DFT results

CCSD(T)//ωB97X-D3(BJ) predicts that electron-impact dissociative attachment of IrS₂ gas forming IrS and S⁻ (remark: not checked against measurements; some of this molecule's thresholds have a large triples correction) has a thermochemical threshold Eth(0 K) of 2.06 eV.
ωB97M-V//ωB97X-D3(BJ) gives the gas-phase ion-pair formation e⁻ + HiPr-amd → CH3CHNHC(CH3)NCH(CH3)2⁺ + CH3⁻ + e⁻ (parent molecule: N,N'-diisopropylacetamidine) (remark: not checked against measurements) a thermochemical threshold Eth(0 K) of 8.91 eV.